First-principles data

formula	system	method	remark	result
amorphous InGaZnO4 (cooled at 270 K/ps)	In atom (neighbours O at 2.13, 2.18, 2.19, 2.21 and 2.22 Å; nearest metal Zn at 3.12 Å; 2.1 Å from the defect) at an O vacancy (charge +1; the missing O was bonded to 1 In, 1 Ga and 2 Zn; nearest metals Ga at 1.8 Å, In at 2.1 Å, Zn at 2.3 Å, Zn at 2.5 Å and In at 3.6 Å)	HSE06 on r²SCAN geometries	a learned potential made the glass; this form is never the stable one in HSE06	s-channel spin population in the atom's projector augmented-wave sphere 0.027 electrons; p-projected spin density integrated over the atomic PAW sphere 0.025 electrons; d spin density integrated over the atom's PAW sphere 0.010 electrons
the reaction MoO(NH)Cl* → MoOCl* + NH* on Mo/N-terminated β-Mo2N(001)	-	harmonic transition-state theory on rev-vdW-DF2	this method missed its lab check on barriers	decadic logarithm of the forward rate coefficient in s⁻¹ at 200 °C 3.6; decadic logarithm of the forward rate coefficient in s⁻¹ at 300 °C 5.2; decadic logarithm of the forward rate coefficient in s⁻¹ at 400 °C 6.3; common logarithm of the rate constant of the back reaction in s⁻¹ per site, at 300 °C and unit coverages 1.1